DFT results

When a hydroxyl's O at interstitial H (charge +1) in amorphous InGaZnO4 is calculated with HSE06 on r²SCAN geometries (remark: such values missed their lab check; a learned potential made the glass; some sites aren't minima in HSE06; some sites include a lasting rearrangement of the glass), the size of the quadrupole coupling C_Q of ¹⁷O (mean over the 6 sites where it's bonded to 2 In and 1 Ga) is 5.14 MHz, the size of the quadrupole coupling C_Q of ¹⁷O (mean over the 4 sites where it's bonded to 2 In and 1 Zn) is 4.67 MHz, the size of the quadrupole coupling C_Q of ¹⁷O (mean over the 3 sites where it's bonded to 3 In) is 5.74 MHz, the size of the quadrupole coupling C_Q of ¹⁷O (mean over the 8 sites where it's bonded to 1 In and 1 Ga) is 5.94 MHz, the size of the quadrupole coupling C_Q of ¹⁷O (mean over the 8 sites where it's bonded to 1 In, 1 Ga and 1 Zn) is 5.36 MHz and the size of the quadrupole coupling C_Q of ¹⁷O (mean over the 4 sites where it's bonded to 1 In and 1 Zn) is 6.40 MHz.
When the O atom (of those within 4 Å) whose 1s level changes most at an O vacancy (charge +2) in amorphous ternary oxide containing indium and gallium in a mole ratio of 3 to 1 is calculated with HSE06 on r²SCAN geometries (remark: such values missed their lab check; a learned potential made the glass; some sites include a lasting rearrangement of the glass), the size of the quadrupole coupling C_Q of ¹⁷O (mean over the 4 sites where it's bonded to 4 In) is 3.21 MHz.
When a hydroxyl's O at an O vacancy holding two H (charge +2) in amorphous phase of In-Ga-Zn-O with 4:1:1 cation stoichiometry is calculated with LAK on r²SCAN geometries (remark: such values missed their lab check; a learned potential made the glass; some sites include a lasting rearrangement of the glass), the size of the quadrupole coupling C_Q of ¹⁷O (mean over 4 sites) is 5.28 MHz, the size of the quadrupole coupling C_Q of ¹⁷O (lowest of 4 sites) is 3.67 MHz, the size of the quadrupole coupling C_Q of ¹⁷O (highest of 4 sites) is 6.43 MHz and the scatter (1σ) of the size of the quadrupole coupling C_Q of ¹⁷O (over 4 sites) is 1.16 MHz.
When a hydroxyl's O at an O vacancy holding two H (charge +2) in amorphous phase of In-Ga-Zn-O with 1:3:2 cation stoichiometry is calculated with r2SCAN (remark: such values missed their lab check; a learned potential made the glass; some sites include a lasting rearrangement of the glass), the size of the quadrupole coupling C_Q of ¹⁷O (mean over 6 sites) is 6.78 MHz, the size of the quadrupole coupling C_Q of ¹⁷O (lowest of 6 sites) is 5.94 MHz, the size of the quadrupole coupling C_Q of ¹⁷O (highest of 6 sites) is 7.78 MHz and the scatter (1σ) of the size of the quadrupole coupling C_Q of ¹⁷O (over 6 sites) is 0.74 MHz.
We ran r2SCAN on a hydroxyl's O at interstitial H (charge -1; with two electrons trapped on metals) in amorphous phase of In-Ga-Zn-O with 2:2:1 cation stoichiometry (remark: such values missed their lab check; a learned potential made the glass; some sites may ionize in a larger cell; some sites aren't minima in HSE06; some sites include a lasting rearrangement of the glass; most sites are probably less stable than at charge +1) and found that its size of the quadrupole coupling C_Q of ¹⁷O (mean over 32 sites) is 5.34 MHz, its size of the quadrupole coupling C_Q of ¹⁷O (lowest of 32 sites) is 1.76 MHz, its size of the quadrupole coupling C_Q of ¹⁷O (highest of 32 sites) is 7.24 MHz, its scatter (1σ) of the size of the quadrupole coupling C_Q of ¹⁷O (over 32 sites) is 1.11 MHz, its size of the quadrupole coupling C_Q of ¹⁷O (mean over the 4 sites where it's bonded to 2 In) is 5.81 MHz and its size of the quadrupole coupling C_Q of ¹⁷O (mean over the 4 sites where it's bonded to 2 In and 1 Ga) is 5.62 MHz.
We ran r2SCAN on the O atom (of those within 4 Å) whose 1s level changes most at an O vacancy (charge 0) in amorphous phase of In-Ga-Zn-O with 2:1:3 cation stoichiometry (remark: such values missed their lab check; a learned potential made the glass; some sites may ionize in a larger cell; some sites include a lasting rearrangement of the glass) and found that its size of the quadrupole coupling C_Q of ¹⁷O (mean over 8 sites) is 3.74 MHz, its size of the quadrupole coupling C_Q of ¹⁷O (lowest of 8 sites) is 1.84 MHz, its size of the quadrupole coupling C_Q of ¹⁷O (highest of 8 sites) is 5.34 MHz and its scatter (1σ) of the size of the quadrupole coupling C_Q of ¹⁷O (over 8 sites) is 1.36 MHz.
When a hydroxyl's O at interstitial H (charge +1) in amorphous phase of In-Ga-Zn-O with 1:2:1 cation stoichiometry is calculated with r2SCAN (remark: such values missed their lab check; a learned potential made the glass; some sites include a lasting rearrangement of the glass), the size of the quadrupole coupling C_Q of ¹⁷O (mean over 15 sites) is 6.05 MHz, the size of the quadrupole coupling C_Q of ¹⁷O (lowest of 15 sites) is 4.88 MHz, the size of the quadrupole coupling C_Q of ¹⁷O (highest of 15 sites) is 7.51 MHz and the scatter (1σ) of the size of the quadrupole coupling C_Q of ¹⁷O (over 15 sites) is 0.74 MHz.
When the O atom (of those within 4 Å) whose 1s level changes most at an O vacancy (charge 0) in amorphous phase of In-Ga-Zn-O with 1:1:4 cation stoichiometry is calculated with HSE06 on r²SCAN geometries (remark: such values missed their lab check; a learned potential made the glass; some sites may ionize in a larger cell; some sites include a lasting rearrangement of the glass), the size of the quadrupole coupling C_Q of ¹⁷O (mean over 16 sites) is 3.15 MHz, the size of the quadrupole coupling C_Q of ¹⁷O (lowest of 16 sites) is 1.31 MHz, the size of the quadrupole coupling C_Q of ¹⁷O (highest of 16 sites) is 5.67 MHz, the scatter (1σ) of the size of the quadrupole coupling C_Q of ¹⁷O (over 16 sites) is 1.26 MHz, the size of the quadrupole coupling C_Q of ¹⁷O (mean over the 4 sites where it's bonded to 1 Ga and 3 Zn) is 2.26 MHz and the size of the quadrupole coupling C_Q of ¹⁷O (mean over the 4 sites where it's bonded to 4 Zn) is 2.23 MHz.
When the O atom (of those within 4 Å) whose 1s level changes most at interstitial H (charge -1) in amorphous phase of In-Ga-Zn-O with 10:1:1 cation stoichiometry is calculated with HSE06 on r²SCAN geometries (remark: such values missed their lab check; a learned potential made the glass; some sites include a lasting rearrangement of the glass; most sites probably have a lower form), the size of the quadrupole coupling C_Q of ¹⁷O (mean over 15 sites) is 3.54 MHz, the size of the quadrupole coupling C_Q of ¹⁷O (lowest of 15 sites) is 1.43 MHz, the size of the quadrupole coupling C_Q of ¹⁷O (highest of 15 sites) is 5.80 MHz, the scatter (1σ) of the size of the quadrupole coupling C_Q of ¹⁷O (over 15 sites) is 1.39 MHz, the size of the quadrupole coupling C_Q of ¹⁷O (mean over the 6 sites where it's bonded to 3 In) is 4.52 MHz and the size of the quadrupole coupling C_Q of ¹⁷O (mean over the 4 sites where it's bonded to 3 In and 1 Ga) is 2.99 MHz.
We ran HSE06 on r²SCAN geometries on the O atom (of those within 4 Å) whose 1s level changes most at an O vacancy holding two H (charge 0) in amorphous In-Ga-Zn oxide (In:Ga:Zn = 5:1:6) (remark: such values missed their lab check; a learned potential made the glass; some sites include a lasting rearrangement of the glass) and found that its size of the quadrupole coupling C_Q of ¹⁷O (mean over 4 sites) is 2.38 MHz, its size of the quadrupole coupling C_Q of ¹⁷O (lowest of 4 sites) is 1.51 MHz, its size of the quadrupole coupling C_Q of ¹⁷O (highest of 4 sites) is 3.27 MHz and its scatter (1σ) of the size of the quadrupole coupling C_Q of ¹⁷O (over 4 sites) is 0.72 MHz.
When the O atom (of those within 4 Å) whose 1s level changes most at interstitial H (charge -1) in amorphous phase of In-Ga-Zn-O with 2:1:1 cation stoichiometry is calculated with HSE06 on r²SCAN geometries (remark: such values missed their lab check; a learned potential made the glass; some sites include a lasting rearrangement of the glass; most sites probably have a lower form), the size of the quadrupole coupling C_Q of ¹⁷O (mean over 27 sites) is 3.84 MHz, the size of the quadrupole coupling C_Q of ¹⁷O (lowest of 27 sites) is 1.39 MHz, the size of the quadrupole coupling C_Q of ¹⁷O (highest of 27 sites) is 5.76 MHz, the scatter (1σ) of the size of the quadrupole coupling C_Q of ¹⁷O (over 27 sites) is 1.33 MHz, the size of the quadrupole coupling C_Q of ¹⁷O (mean over the 3 sites where it's bonded to 2 In, 1 Ga and 1 Zn) is 2.18 MHz and the size of the quadrupole coupling C_Q of ¹⁷O (mean over the 5 sites where it's bonded to 2 In and 1 Zn) is 4.68 MHz.
When the O atom (of those within 4 Å) whose 1s level changes most at an O vacancy holding one H (charge +1) in amorphous phase of In-Ga-Zn-O with 1:4:1 cation stoichiometry is calculated with r2SCAN (remark: such values missed their lab check; a learned potential made the glass; some sites include a lasting rearrangement of the glass), the size of the quadrupole coupling C_Q of ¹⁷O (mean over 6 sites) is 4.82 MHz, the size of the quadrupole coupling C_Q of ¹⁷O (lowest of 6 sites) is 3.81 MHz, the size of the quadrupole coupling C_Q of ¹⁷O (highest of 6 sites) is 6.12 MHz and the scatter (1σ) of the size of the quadrupole coupling C_Q of ¹⁷O (over 6 sites) is 0.83 MHz.